First-principles data

| crystal | space group | case | functional | remark | result |
|---|---|---|---|---|---|
| VCrC | P21212 | (101) surface | r2SCAN | - | work function 3.54 eV |
| Er4UC4 | C2/m | - | r2SCAN | 4f moments left out | magnetic moment 0.00 μB/atom |
| cubic Laves phase Ni2Sc | - | - | r2SCAN | - | mass density 6.71 g/cm³; formation energy with respect to competing phases -65 meV atom⁻¹; atomisation energy per atom 4.93 eV/atom; electronic DOS g(E_F) 0.63 per eV per atom |
| SnGeSe2 | Pmc21 | temperature: 600, bands: hse06, doping: 19 | Boltzmann transport at a constant relaxation time (r2SCAN's bands fitted to HSE06's, with spin-orbit coupling) | - | S (p = 10¹⁹ cm⁻³, T = 600 K, constant τ) 409 μV/K; transport effective mass at a hole density of 10¹⁹ cm⁻³ and 600 K 0.62 m_e; Fermi surface complexity factor at a hole concentration of 10¹⁹ cm⁻³ and 600 K 2.7; peak thermoelectric power factor (PF) for holes at 600 K with a constant relaxation time of 10 fs 25.8 μW/(cm K²); maximum p-type power factor along the best axis at 600 K (τ = 10 fs) 39.2 μW/(cm K²); peak σS² along the most favourable axis relative to σS² along the least favourable axis at equal p-type doping (600 K) 2.8 |
| Cd4ZnS5 | R3m | - | r2SCAN+rVV10 | - | V/N 23.9 A^3/atom |
| GeS2 | Fdd2, no. 43 | temperature: 300 | Boltzmann equation in PBEsol | - | PBEsol-BTE ⟨κ_lat⟩ at 300 K 0.56 W/(m·K); lattice thermal conductivity along the least conductive direction at 300 K (BTE, PBEsol) 0.40 W/(m·K); ratio of κ_ph in the most conductive direction to that in the least conductive (300 K, Boltzmann equation, PBEsol) 1.67; mean relative phonon linewidth at 300 K (BTE, PBEsol) 6.20 %; relative contribution of phonon coherences to the lattice thermal conductivity at 300 K (BTE, PBEsol) 39.00 % |
| ThGdTe6 | Amm2, no. 38 | - | HSE06 | - | calculated energy band gap 0.00 eV |
| VAgCaO4 | Pnma, no. 62 | - | r2SCAN | - | formation enthalpy -2.41 eV/atom |